First-principles data

IrTi2Si2 in P4/mbm was studied in r²SCAN, where its bulk modulus K equals 195 GPa.
Within r²SCAN, Pt3NiV12 in Pmmm is found to have a ΔEf of -0.4 eV atom⁻¹.
Ni6MgGe6 in P6/mmm was studied in r²SCAN, where its ΔEf equals -0.2 eV atom⁻¹.
InAu7Sr2 in P-4m2 was studied in r²SCAN, where its ΔEf equals -0.5 eV atom⁻¹.